At the r2SCAN with HSE06 band edges level, a vacancy on the Ca sublattice (V_Ca) in orthorhombic calcium yttrium sulfide CaY₂S₄ in Pnma (remark: further charges may be stable) shows an ε(+2/-1) − Ev of 0.53 eV, an Ec − ε(+2/-1) of 1.94 eV, an ε(-1/-2) − Ev of 0.79 eV and an Ec − ε(-1/-2) of 1.68 eV. At the DD-RSH-CAM level, a vacancy on the N sublattice (V_N) in gamma-Ge₃N₄ in Fd-3m shows an ε(0/-1) − Ev of 3.24 eV and an Ec − ε(0/-1) of 0.59 eV.